DFT results

| Compound | Space group | Functional | Result |
|---|---|---|---|
| Bi3MgZn2O8 | P-1 | r2SCAN | states at Fermi level with spin-orbit coupling 0.20 per eV per atom |
| WFe2Ni | P4/mmm | r2SCAN | states at Fermi level with spin-orbit coupling 0.47 per eV per atom; cohesive energy with spin-orbit coupling 5.14 eV/atom |
| IrCrSrP2 | I-4m2, no. 119 | r2SCAN | states at Fermi level with spin-orbit coupling 0.35 per eV per atom |
| SnNi2Gd2 | Cmmm, no. 65 | r2SCAN | states at Fermi level with spin-orbit coupling 0.67 per eV per atom |
| Ti4AgBi | Cmmm | r2SCAN | states at Fermi level with spin-orbit coupling 0.54 per eV per atom |
| Ba7Pd4Au | Cm | r2SCAN | states at Fermi level with spin-orbit coupling 0.54 per eV per atom |
| Pt6PdLi | Fm-3m, no. 225 | r2SCAN | states at Fermi level with spin-orbit coupling 1.03 per eV per atom |
| CoNi2Ir | Pmm2 | r2SCAN | states at Fermi level with spin-orbit coupling 1.05 per eV per atom; cohesive energy with spin-orbit coupling 5.03 eV/atom |
| BaIrGa3 | Pm-3m | r2SCAN | states at Fermi level with spin-orbit coupling 0.27 per eV per atom |
| Bi4Pd15Mg | P4/mmm, no. 123 | r2SCAN | states at Fermi level with spin-orbit coupling 0.42 per eV per atom |
| AuMnY2C | P4/mmm, no. 123 | r2SCAN | states at Fermi level with spin-orbit coupling 0.32 per eV per atom |
| NH4HgCl2 | Cm, no. 8 | r2SCAN+rVV10 | states at Fermi level with spin-orbit coupling 0.05 per eV per atom |
| Ni2TaSe3 | P21/m, no. 11 | r2SCAN+rVV10 | states at Fermi level with spin-orbit coupling 0.48 per eV per atom |
| PtScAs | P-62m, no. 189 | r2SCAN | states at Fermi level with spin-orbit coupling 0.10 per eV per atom |
| Bi2O5B | Cmc21, no. 36 | r2SCAN | states at Fermi level with spin-orbit coupling 0.27 per eV per atom |
| RhPt3In2 | Pmc21 | r2SCAN | states at Fermi level with spin-orbit coupling 0.58 per eV per atom |
| InPd4La2Sb3 | P-4m2, no. 115 | r2SCAN | states at Fermi level with spin-orbit coupling 0.38 per eV per atom |
| SnIn3Pt4La2 | P-4m2, no. 115 | r2SCAN | states at Fermi level with spin-orbit coupling 0.57 per eV per atom |
| ordered Ta0.5Nb0.5Mo | Fm-3m, no. 225 | r2SCAN | states at Fermi level with spin-orbit coupling 0.52 per eV per atom |
| In5IrPr | P4/mmm, no. 123 | r2SCAN | states at Fermi level with spin-orbit coupling 0.27 per eV per atom |
| La2TiPt4Sn3 | P-4m2 | r2SCAN | states at Fermi level with spin-orbit coupling 0.62 per eV per atom |
| InPt4Ca2Sb3 | P-4m2, no. 115 | r2SCAN | states at Fermi level with spin-orbit coupling 0.48 per eV per atom |
| AuCuLa2 | Amm2, no. 38 | r2SCAN | states at Fermi level with spin-orbit coupling 0.64 per eV per atom |
| Pt14IrCo | Amm2, no. 38 | r2SCAN | states at Fermi level with spin-orbit coupling 1.36 per eV per atom; cohesive energy with spin-orbit coupling 5.17 eV/atom |
| V5RbTe8 | C2/m, no. 12 | r2SCAN+rVV10 | states at Fermi level with spin-orbit coupling 0.40 per eV per atom |
| Al3CuHf3Si2 | P-62m, no. 189 | r2SCAN | states at Fermi level with spin-orbit coupling 0.15 per eV per atom; cohesive energy with spin-orbit coupling 5.24 eV/atom |
| Au2PdRhBa6 | R3, no. 146 | r2SCAN | states at Fermi level with spin-orbit coupling 0.68 per eV per atom |
| KV5Te8 | C2/m | r2SCAN+rVV10 | states at Fermi level with spin-orbit coupling 0.42 per eV per atom |
| AuMn | P4/mmm, no. 123 | r2SCAN | states at Fermi level with spin-orbit coupling 0.34 per eV per atom |
| Ir4ScY | F-43m, no. 216 | r2SCAN | states at Fermi level with spin-orbit coupling 0.73 per eV per atom; cohesive energy with spin-orbit coupling 6.45 eV/atom |
| Pu5Si3 | I4/mcm, no. 140 | r2SCAN | states at Fermi level with spin-orbit coupling 1.65 per eV per atom |
| Rh9IrZn2 | P4/mmm | r2SCAN | states at Fermi level with spin-orbit coupling 1.02 per eV per atom; cohesive energy with spin-orbit coupling 4.83 eV/atom |